Calculated properties

a free-standing (001) film of 2 cation layers cut from polar orthorhombic (Pca21) ZrO2 (polar axis c, with 1 × (OH⁻ added on the positive face and H⁺ added on the negative face) per 27 Å² cell) was studied in r2SCAN+rVV10 (remark: not checked against measurements; it may have no barrier to the lower form; only metastable), where its relative polar displacement (film center/bulk, along P<sub>bulk</sub>) equals 116 %, its in-plane polar displacement of cations relative to anions at the film centre (magnitude) equals 0.075 angstrom and its polar shift of the cation sublattice against the anion sublattice at the slab center, toward the positive face equals 0.335 angstrom. a free-standing (001) film of 6 cation layers cut from polar orthorhombic (Pca21) HfO2 (polar axis c, with 1 × (F⁻ added on the positive face and O replaced by F on the negative face) per 26 Å² cell) was studied in r2SCAN+rVV10 (remark: not checked against measurements), where its relative polar displacement (film center/bulk, along P<sub>bulk</sub>) equals 110 %, its in-plane polar displacement of cations relative to anions at the film centre (magnitude) equals 0.008 angstrom and its polar shift of the cation sublattice against the anion sublattice at the slab center, toward the positive face equals 0.316 angstrom. a Pca2_1 Hf<sub>0.5</sub>Zr<sub>0.5</sub>O<sub>2</sub> (101) slab in vacuum (12 cation layers) (polar c axis, layer-by-layer Hf/Zr ordering, no adsorbates) was studied in r2SCAN+rVV10 (remark: not checked against measurements; it may have no barrier to the lower form; only metastable), where its relative polar displacement (film center/bulk, along P<sub>bulk</sub>) equals 58 %, its in-plane polar displacement of cations relative to anions at the film centre (magnitude) equals 0.170 angstrom and its polar shift of the cation sublattice against the anion sublattice at the slab center, toward the positive face equals 0.062 angstrom.